## MoS₆W₂ (Cm, monoclinic)
PBE+D3(BJ) results
volume per atom: 17.3 Å³ per atom

## cubic AlCs₃F₆, (110) slab, 13.0 Å film
DFT (LDA) results
calculated band-gap energy: 4.98 eV

## ScInAlGaO6 (R3)
DFT (LDA) results
remark: doubtful
mh* (harmonic average over directions): 1.877 m_0

## NbMoAlC (P-6m2)
revPBE results
remark: doubtful: it includes the strain energy of another functional's geometry
formation energy per atom: -0.40 eV/atom

## S₂Ta, neutral sulfur vacancy defect in a sheet, 36-atom cell
DFT-PBE results
remark: doubtful
workfunction: 5.08 eV

## Pt
DFT-r2SCAN results
N(E) within ~0.2 eV of EF: 1.796 states/eV per atom
mean Fermi speed: 4.248 10⁵ m/s

## alpha-berlinite (AlO₄P)
DFT-PBE results
formation energy per atom: -2.66 eV/atom
experimental value: formation enthalpy -1734 kJ/mol (berlinite, hexagonal, 298 K)

## Ni₅Zr (F4̄3m, cubic), cobalt atom occupying a nickel lattice site (16-fold site), 1 in 20
DFT-PBE results
maximum atom-resolved spin moment: 1.592 μ_B

## NbO₈Sc₂Ta (Immm, orthorhombic)
SevenNet-0 (machine-learned potential) results
G_Hill: 78.47 GPa
Young's modulus (Voigt–Reuss–Hill average): 205.3 GPa
highest phonon frequency at q = 0 for the cell used in the calculation: 756.1 1/cm
Poisson's ratio νH in the Hill approximation: 0.308
longitudinal acoustic velocity (polycrystalline average): 7.153 km s⁻¹
vt (polycrystal): 3.764 km s⁻¹

## Ga2AlNP2 (Imm2)
DFT-PBE results
unit-cell edge length a: 3.643 Å
b lattice parameter: 3.706 Å
unit-cell edge length c: 15.22 Å
ρ_calc: 3.917 g/cm^3
mean NN distance: 2.183 Å
smallest interatomic separation: 2.010 Å

## MoNb (Cmmm, orthorhombic), neutral molybdenum vacancy defect, under -1.5% of biaxial strain in the (100) plane, 32-atom cell, Nb-rich
DFT-PBEsol results
formation enthalpy: 3.53 eV

## AgSe₂Te (I4/mmm, tetragonal)
DFT-r2SCAN results
formation energy per atom: 0.01 eV/atom

## β-ClCu, (112̄0) slab, 5.6 Å film
DFT-HSE06 results
EA: 2.95 eV

## In2AlGaP3As (Amm2), neutral P vacancy (next to 1 Al, 1 Ga and 2 In), 32-atom cell
DFT-r2SCAN results
remark: doubtful
net magnetic moment of the simulation cell (spin only): 0.331 μ_B
maximum atom-resolved spin moment: 0.050 μ_B

## Ag, (111) slab, 4.7 Å film
DFT-PBEsol results
workfunction: 4.68 eV
experimental value: work function 4.42 eV (single crystal, (111) face)

## CdI2-type Br₂Fe (P3̄m1, trigonal), two-dimensional structure, 1 layer
DFT (LDA) results
net spin moment: 1.33 μB/atom